Simulation summary

Compound & Space group & Functional & Result \\
\hline
ScPdZn & P-62m & DFT-r2SCAN & cell volume per atom 17 Å3/atom \\
K3HBr2 & P-3m1 & the Bethe-Salpeter equation (on r²SCAN's bands) & BSE-calculated electron–hole binding energy of the lowest-lying spin-singlet exciton 1.670 eV; energy offset ΔE of the lowest optically bright exciton from the lowest singlet state 0.000 meV; splitting between the lowest singlet and the first non-dark singlet 0.000 meV; total oscillator strength of the lowest bright exciton 3.48 per nm³; oscillator strength of the first bright exciton along its strongest polarization direction 5.2 per nm³; singlet–triplet energy gap ΔE_ST 619.2 meV \\
Ti4Pt3 & P4/mmm & DFT-PBEsol & volumetric mass density 11.18 g cm⁻³; density of states at the Fermi energy 1.11 per eV per atom \\
SnP2S6 & R3 & DFT-r2SCAN & formation energy per atom -0.4 eV/atom \\